polar orthorhombic (Pca21) ZrO2 with Sc on 6.25% of the cation sites and compensating vacancies on 1.56% of the O sites, (111) film at +2% biaxial strain, one quasi-random Zr30Sc2O63 cell, uniform polarization reversal with oxygen crossing the cation planes, through Pbcm by HSE06 on r²SCAN+rVV10 geometries (remark: not checked against measurements) -> barrier height for polarization switching 174.5 meV per formula unit
the aqueous cleavage of the Zn-O bond of Zn(OH)(H2O)2-OZn(OH)(H2O)2 (a cluster model of an oxide of In, Ga, Zn or Sn, such as IGZO or ITO) by oxalic acid, 3 further explicit waters, etchant at 1 mol/L, a path on which the metal first binds the new group by LC-ωPBE-D3(BJ)/SMD//B3LYP-D4 (remark: this method missed its lab check; the metal has fewer neighbors than in many solids, so may react far more easily than its film; the metal may hold too few waters; ωB97M-V's barriers on metals are below measured ones; forms with a further bridge, which can be much lower, were left out) -> largest free energy barrier at 25 °C measured from the reactants or any preceding minimum 22.2 kJ mol⁻¹, log10 of the Eyring rate constant per bond (s⁻¹) at 25 °C and 1 M etchant 8.9
layered hexagonal (held flat) Al0.75Sc0.25N with La on 8.33% of the cation sites, clamped to the wurtzite phase's (0001) plane at -1% biaxial strain, one quasi-random Al32Sc12La4N48 cell by r²SCAN (remark: not checked against measurements) -> a 3.263 Å, unit-cell parameter c 4.855 Å
amorphous SiO2 surface bearing 4.1 OH groups per nm², reaction OH* + aniline → NHPh* + H2O (surface group's replacement), slab model with a 1.45 nm² lateral cell by transition-state theory on r²SCAN+rVV10 (remark: not checked against measurements; a higher saddle may lie on the way; one patch of a glass that a learned potential made) -> log10 of the rate coefficient in s⁻¹ for crossing the barrier out of the adsorbed state at 100 °C -8.2, log10 of the rate coefficient in s⁻¹ for crossing the barrier out of the adsorbed state at 200 °C -3.9, log10 of the rate coefficient in s⁻¹ for crossing the barrier out of the adsorbed state at 300 °C -1.2, log10 of the rate coefficient in s⁻¹ for crossing the barrier out of the adsorbed state at 400 °C 0.8
a shorted capacitor of polar (Pca21) Hf0.5Zr0.5O2 (001) between Mo(110) electrodes, 8 cation planes thick, ordered alloy, bcc Mo strained to fit the film, abrupt single-domain model, polarization counted from cubic fluorite, with W in place of all the outermost cations and 1 O added for each outermost cation at its top interface, polarized away from the top interface, at the interface that the polarization points toward by r²SCAN+rVV10 (remark: not checked against measurements; the film became distorted at an interface; the film reconstructed here) -> areal density of O(film)–Mo(electrode) contacts 11.4 per nm², shortest O(film)–Mo(electrode) distance 2.11 Å, average length of interfacial contacts between O atoms of the film and Mo atoms of the electrode 2.17 Å, areal density of Hf(film)–Mo(electrode) contacts 13.9 per nm², shortest Hf(film)–Mo(electrode) distance 2.79 Å, average length of interfacial contacts between Hf atoms of the film and Mo atoms of the electrode 3.30 Å
short-circuited SrRuO3/BaTiO3/SrRuO3 (001) capacitor with a tetragonal P4mm film and SrO-terminated electrodes, 17 cation planes thick, ending in TiO2, cubic perovskite SrRuO3 strained to fit the film, abrupt single-domain model, with Hf in place of all the outermost cations at its top interface by RPBE on r²SCAN+rVV10 geometries (remark: not checked against measurements; a band edge may be pinned at the Fermi level; such voltages were far off in lab checks, mostly with the wrong sign) -> built-in voltage Vbi (top minus bottom electron barrier, D = 0) -0.07 V
amorphous InGaZnO4 (cooled at 270 K/ps), O atom (of a hydroxyl; neighbours Ga at 1.93 Å (which has 4 O), In at 2.35 Å (6 O); H at 0.975 Å; 0.97 Å from the defect) at interstitial H (charge +1; as a hydroxyl; nearest metals Ga at 2.4 Å, In at 2.6 Å, In at 2.8 Å, Zn at 2.9 Å and Ga at 3.1 Å) by r²SCAN (remark: such values missed their lab check; a learned potential made the glass) -> ¹⁷O quadrupole coupling C_Q (eQV_zz/h) -6.08 MHz, asymmetry ηQ of the quadrupole coupling tensor 0.49
CF4 on an initially clean (100) surface of TiN, molecular adsorption, coverage 0.86 nm⁻² by r²SCAN+rVV10 (remark: this method missed its lab check; the program warned about an electronic state) -> energy of adsorption, negative when adsorption is favorable -0.33 eV
IrSi (#62), random distribution of Ir on the Si sublattice, 3.0 defects per 100 lattice sites, i.e. 6% of the Si sublattice, static lattice, directionally averaged by r²SCAN + Kubo-Greenwood on PBEsol geometries (remark: not checked against measurements; part may come from the host's own distortion; a cell changed shape, which a film might not allow) -> electrical resistivity in the T → 0 limit 172 μΩ·cm, specific residual resistivity of the defects ρ0/c 57 μΩ cm per % of sites
Al(C2H5)F2 adsorbed on IrAl(110) exposing both Al and Ir atoms by r²SCAN+rVV10//rev-vdW-DF2 (remark: the same calculation in rev-vdW-DF2 missed its lab check on binding energies) -> free energy of adsorption with harmonic vibrational contributions at 200 °C and 10 Pa -1.00 eV, free energy of adsorption with harmonic vibrational contributions at 300 °C and 10 Pa -0.72 eV, free energy of adsorption with harmonic vibrational contributions at 400 °C and 10 Pa -0.44 eV
Ti3SiC2 (#194), Al at an interstitial site by optB86b-vdW on r²SCAN geometries (remark: not checked against measurements; a lower, disordered structure isn't counted; it pushes an atom of Si off its site) -> Al defect formation energy (reference: elemental bulk Al) 1.62 eV
zinc blende SiGe (#216), substitutional N impurity at the Si site, an ordered alloy, charge -1, atom: Si with 4 Ge at 2.39 to 2.40 Å, 4.6 Å from the defect by PBEsol ΔSCF on r²SCAN geometries (remark: such values missed their lab check; metastable, as the same atoms form a lower defect; one k-point can split like atoms by about 0.3 eV; the frozen core may make Si's shifts 10 to 20% too large) -> Si 2p core-level shift relative to the perfect crystal -0.47 eV
B2 RuAl (#221), substitutional Pd impurity at the Al site by RPBE (remark: not checked against measurements) -> triply degenerate eigenvalue of the elastic dipole tensor (> 0 for dilatation of the crystal) 3.5 eV
the gas-phase dissociation GeH2(C2H4) → GeH2 + C2H4 by B2GP-PLYP-D3(BJ)//ωB97X-D3(BJ) (remark: not checked against measurements) -> D_0 0.78 eV
H3PO4-mediated Ge–Si bond hydrolysis in Ge(SiH3)(OH)2–SiH3 (SiGe cluster model) in water, 3 added explicit waters, c(etchant) = 1 mol/L, direct no-adduct path instead of the lowest path located by ωB97M-V/SMD//B3LYP-D4 (remark: this method missed its lab check; ωB97M-V's barriers for Ge and SiGe are far above those from measured etch rates) -> largest free energy barrier at 25 °C measured from the reactants or any preceding minimum 176.1 kJ mol⁻¹
Sc9Ni5Ge8 (#71), r2SCAN-optimized geometry with lattice parameters a < b < c by LAK -> ρ₀λ product along a (constant mean free path approximation) 14.2 ×10⁻¹⁶ Ω m², resistivity–mean free path product for transport along b, constant-λ approximation 37.7 ×10⁻¹⁶ Ω m², c-axis ρ₀λ figure of merit in the constant-mean-free-path approximation 59.4 ×10⁻¹⁶ Ω m², ρλ (constant λ, from direction-averaged σ) 26.4 ×10⁻¹⁶ Ω m²
reaction AlH2(acac)* → AlH(acac)* + H* on Al/Sc-terminated Al3Sc(111), acac: acetylacetonate by optB88-vdW//rev-vdW-DF2 (remark: this method puts whole depositions too far uphill) -> surface reaction energy ΔE, each adsorbate in its own cell -0.20 eV
amorphous WO3 with 4.1 OH per nm² (a model of tungsten's native oxide), reaction O-H* + HfCpCl3 → O-HfCl3* + CpH (HfCpCl3 = trichloro(cyclopentadienyl)hafnium), 1.46 nm² cell, gas at 10 Pa by transition-state theory on r²SCAN+rVV10 (remark: this method missed its lab check on sticking probabilities; one patch of a glass that a learned potential made; with estimated vibrations) -> log10 of the net turnover frequency in s⁻¹ at 150 °C, neglecting competing reactions 2.1, log10 of the net turnover frequency in s⁻¹ at 250 °C, neglecting competing reactions 1.3, log10 of the net turnover frequency in s⁻¹ at 350 °C, neglecting competing reactions 0.7, log10 of the net turnover frequency in s⁻¹ at 450 °C, neglecting competing reactions 0.3
amorphous phase of In-Ga-Zn-O with 5:1:3 cation stoichiometry, In atom (bonded to 5 O; 3.34 Å from the defect) at an O vacancy (charge 0; the missing O was bonded to 2 In and 2 Zn; nearest metals In at 1.4 Å, Zn at 1.8 Å, Zn at 2.6 Å, In at 2.6 Å and Zn at 3.1 Å) by LAK on r²SCAN geometries (remark: such values missed their lab check, which had only other elements; a learned potential made the glass) -> C_Q(¹¹⁵In) 215 MHz
reaction IrCp(CO)2* → Ir(cyclo[CCHCHCHCH])(CO)2* + H* on Ir(111) by RPBE//rev-vdW-DF2 -> activation barrier relative to the adsorbed reactant 0.69 eV, saddle-point energy with respect to the gaseous reactant -0.68 eV
isolated Au atom on a suspended pristine 1T-HfS2 monolayer by RPBE on r²SCAN+rVV10 geometries (remark: the same calculation in r2SCAN+rVV10 missed its lab check; may not be converged) -> binding strength at the deepest site, measured from the isolated atom (positive if bound) 0.33 eV, ΔETS for atom permeation, referenced to the gas-phase atom 2.17 eV
AlN (10-10) facet with one Al–NH2 bond per top Al and one N–H bond per top N, reaction N-AlMe2* + N → N-AlMe(CH2)* + NH (hydrogen abstraction by a radical; following N-H* + AlMe3 → N-AlMe2* + CH4; the grafted Al is bonded to one N and one NH2 of the surface), simulation box cross-sectional area: 0.93 nm2 by r²SCAN+rVV10 -> ZPE contribution to Ea (from the adsorbed state) -0.17 eV, zero-point energy correction to the transition-state energy relative to the separated reactants -0.16 eV, zero-point vibrational energy (ZPVE) correction to the energy of reaction, from separated reactants to separated products -0.15 eV
gaseous Au(N2), name: (dinitrogen)gold by ωB97X-D3(BJ) -> harmonic wave number ν̃ of vibration 1 of 3 in order of increasing energy 38 cm^-1, harmonic wave number ν̃ of vibration 2 of 3 in order of increasing energy 74 cm^-1, harmonic wave number ν̃ of vibration 3 of 3 in order of increasing energy 2489 cm^-1
bare TiSi2 (C54) (001), reaction Hf(NMe2)4 → C8H23HfN4* + H* (by C-H scission; Hf(NMe2)4 = tetrakis(dimethylamido)hafnium) at a full inhibitor layer of butylphosphonic acid (bound by BuPO3H2 → PC4H10O3* + H*; 3.8 per nm²), less one molecule per cell,, supercell area 1.57 nm², p_gas = 10 Pa by transition-state theory on r²SCAN+rVV10 (remark: not checked against measurements; assumes that the H is carried off; the slab has a lower form; with estimated vibrations) -> log10 of the net turnover frequency in s⁻¹ at 150 °C, neglecting competing reactions -9.3, log10 of the net turnover frequency in s⁻¹ at 250 °C, neglecting competing reactions -8.9, log10 of the net turnover frequency in s⁻¹ at 350 °C, neglecting competing reactions -8.6
bare (111)-oriented silver surface, ordered monolayer of the phosphonic acid C10H6F17O3P (R-PO(OH)2 → RPO3H* + ½ H2, R = 1H,1H,2H,2H-perfluorodecyl) by r²SCAN+rVV10 on rev-vdW-DF2 geometries (remark: not checked against measurements; a small difference, which magnifies errors) -> differential reaction energy per molecule from 2.32 to 2.78 molecules/nm² (negative = favorable) -2.5 eV, differential reaction energy per molecule from 2.78 to 3.47 molecules/nm² (negative = favorable) -2.4 eV
C_i in a stack of amorphous SiO2 between Ru(0001) electrodes at 1.1 excess O per square nanometre, d = 1.0 Å from the electrode's outermost plane, interface 1, 10.5×10¹³ cm^-2 by LAK (remark: one site in one model) -> change in the electrode's Bader electron count caused by the defect -0.72, Bader charge of the C atom -0.74 e
Si(OSiH3)3-SiH3 + HF2⁻ reaction in water (Si-Si cleavage, cluster model of Si under native SiO_x), associative pathway, 3 additional explicit waters, etchant concentration 1 mol/L by r²SCAN-D4/SMD//B3LYP-D4 (remark: this method missed its lab check) -> ΔG of the reactant complex vs. separated reactants (25 °C) 32.3 kJ mol⁻¹, G(TS1) − G(separated reactants) for Si–F formation at 25 °C 44.0 kJ mol⁻¹, ΔG of the first intermediate (adduct) vs. separated reactants at 25 °C 33.1 kJ mol⁻¹, Gibbs free energy ΔG at 25 °C of the second transition state, in which the Si–Si bond breaks, referenced to infinitely separated reactants 76.6 kJ mol⁻¹, second-intermediate free energy referenced to the free reactants (bond broken, entering group bonded to the centre, 25 °C) 48.9 kJ mol⁻¹, ΔG(separated reactants → TS3) at 25 °C with 2 H transfers in TS3 47.2 kJ mol⁻¹
rutile-type TiO2 with 1 Sc and 1 P substituted on the Ti sublattice per 8-formula-unit cell, most stable of the configurations tested, unstressed, monoclinic Cm, axes as in ideal rutile with a ≤ b by GGA-PBEsol (remark: not checked against measurements) -> lattice constant a 4.606 Å, length of lattice vector b 4.606 Å, c-axis length 2.935 Å, V/Z 31.11 Å3, largest deviation of α, β or γ from 90° 2.1 deg
disordered RuO2 on Ru(0001) with an OH density of 3.8 nm⁻² (ruthenium native-oxide model), reaction OH* + BuPO3H2 → O2P(OH)Bu* + H2O (BuPO3H2 = butylphosphonic acid), supercell area 1.57 nm², p_gas = 10 Pa by transition-state theory on optB88-vdW//r²SCAN+rVV10 (remark: r2SCAN+rVV10 missed its lab check on sticking probabilities; a lower, reacted state exists; its electronic state is in doubt; no saddle was found; one patch of a glass that a learned potential made; the path is probably at a poor site; with estimated vibrations) -> log10 of the net turnover frequency in s⁻¹ at 150 °C, neglecting competing reactions 1.4, log10 of the net turnover frequency in s⁻¹ at 250 °C, neglecting competing reactions 4.0, log10 of the net turnover frequency in s⁻¹ at 350 °C, neglecting competing reactions 4.2, log10 of the net turnover frequency in s⁻¹ at 450 °C, neglecting competing reactions 4.2
an isolated pair of neutral I and Au atoms, lowest electronic state found, relative to the separate atoms by scalar-relativistic ωB97M-V (remark: not checked against measurements) -> V(r = 0.4 Å) 8906.8 eV, V(r = 0.45 Å) 6226.8 eV, V(r = 0.5 Å) 4511.1 eV, V(r = 0.6 Å) 2531.9 eV, V(r = 0.7 Å) 1467.7 eV, V(r = 0.8 Å) 881.9 eV
amorphous phase of In-Ga-Zn-O with 4:1:1 cation stoichiometry, O atom (bonded to 3 In and 1 Zn; 2.99 Å from the defect) at an O vacancy holding two H (charge 0; as two H on metals; the missing O was bonded to 2 In, 1 Ga and 1 Zn; nearest metals Ga at 2.0 Å, In at 2.4 Å, Zn at 2.4 Å, In at 2.5 Å and In at 3.2 Å) by r²SCAN (remark: such values missed their lab check; a learned potential made the glass) -> ¹⁷O quadrupole coupling C_Q (eQV_zz/h) -2.05 MHz, asymmetry ηQ of the quadrupole coupling tensor 0.49
amorphous phase of In-Ga-Zn-O with 2:1:1 cation stoichiometry, O atom (bonded to 1 In and 3 Zn; 2.93 Å from the defect) at an O vacancy (charge 0; the missing O was bonded to 1 In, 1 Ga and 1 Zn; nearest metals Zn at 1.5 Å, Ga at 1.7 Å, In at 2.1 Å, Ga at 2.9 Å and Zn at 3.5 Å) by r²SCAN (remark: such values missed their lab check; a learned potential made the glass) -> ¹⁷O quadrupole coupling C_Q (eQV_zz/h) -2.13 MHz, asymmetry ηQ of the quadrupole coupling tensor 0.52